Calculated properties

Q: What does r²SCAN with half a core hole give for the O atom (of those within 4 Å) whose 1s level changes most at an O vacancy (charge +2) in amorphous indium gallium zinc oxide with an atomic ratio of In:Ga:Zn = 1:3:2 (remark: such values missed their lab check; a learned potential made the glass; some sites include a lasting rearrangement of the glass)?
A: The 1σ spread in the O K-edge centroid shift across 16 sites is 0.30 eV, the defect-induced shift of the O K-edge XANES centroid for the same atom (mean of the 5 sites with 2 Ga + 1 Zn coordination) is -0.15 eV, the shift of the centroid of the O K-edge absorption (relative to the same atom without the defect, mean over the 3 sites where it's bonded to 3 Ga) is -0.06 eV and the shift of the centroid of the O K-edge absorption (relative to the same atom without the defect, mean over the 3 sites where it's bonded to 1 In, 2 Ga and 1 Zn) is -0.19 eV.

Q: What does LAK with a full core hole on r²SCAN geometries give for the O atom (of those within 4 Å) whose 1s level changes most at an O vacancy (charge +2) in amorphous In-Ga-O with In:Ga = 3:1 (remark: such values missed their lab check; a learned potential made the glass; some sites include a lasting rearrangement of the glass)?
A: The 1σ spread in the O K-edge centroid shift across 16 sites is 0.26 eV, the defect-induced shift of the O K-edge XANES centroid for the same atom (mean of the 5 sites with 2 In + 1 Ga coordination) is -0.09 eV, the defect-induced shift of the O K-edge XANES centroid for the same atom (mean of the 4 sites with 3 In + 1 Ga coordination) is -0.14 eV and the shift of the centroid of the O K-edge absorption (relative to the same atom without the defect, mean over the 4 sites where it's bonded to 4 In) is -0.13 eV.

Q: What does r²SCAN with a full core hole give for the O atom (of those within 4 Å) whose 1s level changes most at an O vacancy (charge 0) in amorphous In-Zn oxide (In:Zn = 1:3) (remark: such values missed their lab check; a learned potential made the glass; most sites may ionize in a larger cell; some sites aren't minima in HSE06; some sites include a lasting rearrangement of the glass)?
A: The 1σ spread in the O K-edge centroid shift across 16 sites is 0.13 eV, the defect-induced shift of the O K-edge XANES centroid for the same atom (mean of the 3 sites with 3 In + 1 Zn coordination) is -0.04 eV, the defect-induced shift of the O K-edge XANES centroid for the same atom (mean of the 8 sites with 1 In + 3 Zn coordination) is -0.03 eV and the shift of the centroid of the O K-edge absorption (relative to the same atom without the defect, mean over the 3 sites where it's bonded to 4 Zn) is -0.03 eV.

Q: What does r²SCAN with half a core hole give for a hydroxyl's O at interstitial H (charge +1) in amorphous indium gallium zinc oxide with an atomic ratio of In:Ga:Zn = 4:1:1 (remark: such values missed their lab check; a learned potential made the glass; some sites aren't minima in HSE06; some sites include a lasting rearrangement of the glass)?
A: The 1σ spread in the O K-edge centroid shift across 16 sites is 0.21 eV, the shift of the centroid of the O K-edge absorption (relative to the same atom without the defect, mean over the 3 sites where it's bonded to 2 In) is 1.53 eV, the defect-induced shift of the O K-edge XANES centroid for the same atom (mean of the 5 sites with 2 In + 1 Zn coordination) is 1.53 eV and the shift of the centroid of the O K-edge absorption (relative to the same atom without the defect, mean over the 5 sites where it's bonded to 3 In) is 1.50 eV.

Q: What does r²SCAN with a full core hole give for a hydroxyl's O at interstitial H (charge +1) in amorphous indium gallium zinc oxide with an atomic ratio of In:Ga:Zn = 1:3:6 (remark: such values missed their lab check; a learned potential made the glass; some sites aren't minima in HSE06; some sites include a lasting rearrangement of the glass)?
A: The 1σ spread in the O K-edge centroid shift across 15 sites is 0.18 eV, the defect-induced shift of the O K-edge XANES centroid for the same atom (mean of the 3 sites with 1 Ga + 1 Zn coordination) is 0.89 eV, the defect-induced shift of the O K-edge XANES centroid for the same atom (mean of the 3 sites with 1 In + 2 Zn coordination) is 0.95 eV and the shift of the centroid of the O K-edge absorption (relative to the same atom without the defect, mean over the 3 sites where it's bonded to 3 Zn) is 0.87 eV.

Q: What does r²SCAN with half a core hole give for a hydroxyl's O at interstitial H (charge +1) in a-InGaZnO4 (cooling rate 270 K/ps) (remark: such values missed their lab check; a learned potential made the glass; some sites include a lasting rearrangement of the glass)?
A: The 1σ spread in the O K-edge centroid shift across 16 sites is 0.31 eV, the defect-induced shift of the O K-edge XANES centroid for the same atom (mean of the 3 sites with 2 In + 1 Zn coordination) is 1.48 eV, the defect-induced shift of the O K-edge XANES centroid for the same atom (mean of the 3 sites with 1 In + 1 Ga coordination) is 1.54 eV and the shift of the centroid of the O K-edge absorption (relative to the same atom without the defect, mean over the 3 sites where it's bonded to 1 In, 1 Ga and 1 Zn) is 1.64 eV.

Q: What does LAK with a full core hole on r²SCAN geometries give for a hydroxyl's O at interstitial H (charge +1) in amorphous indium gallium zinc oxide with an atomic ratio of In:Ga:Zn = 10:1:1 (remark: such values missed their lab check; a learned potential made the glass; some sites aren't minima in HSE06; some sites include a lasting rearrangement of the glass)?
A: The 1σ spread in the O K-edge centroid shift across 15 sites is 0.20 eV, the shift of the centroid of the O K-edge absorption (relative to the same atom without the defect, mean over the 4 sites where it's bonded to 2 In) is 1.04 eV, the defect-induced shift of the O K-edge XANES centroid for the same atom (mean of the 4 sites with 2 In + 1 Zn coordination) is 0.91 eV and the shift of the centroid of the O K-edge absorption (relative to the same atom without the defect, mean over the 7 sites where it's bonded to 3 In) is 1.01 eV.